Simulation summary

## near-interfacial H_i defect in an a-La2O3/a-SiO2 stack, 2.4 Å into the amorphous SiO2 from interface 1, bonded to 1 O at charge +1, bonded to 1 Si at charge -1
HISS results
remark: one site in one model; shallow levels aren't counted; includes a wider rearrangement of the stack
lowest-formation-energy charge state with the Fermi level at the valence band edge of amorphous La2O3: 1 e
stable charge state at the CBM of amorphous La2O3: -1 e